Nb6MoW2Pt3 in Immm was studied in PET-OMat-S (machine-learned potential) (remark: doubtful: the cell and its end members may not have kept one structure), where its Nb<sub>2</sub>MoPt–Nb<sub>2</sub>WPt mixing energy (Fm-3m endmembers as reference) equals -0.878 meV/atom.